tetragonal Zr<sub>3</sub>GeO<sub>8</sub> [I-42m] / harmonic phonons in HSE06 (as a correction to r2SCAN's) / per-axis RMS thermal displacement of Zr atoms at 298 K from HSE06: 0.061 Å / Zr phonon band center from HSE06: 225 cm^-1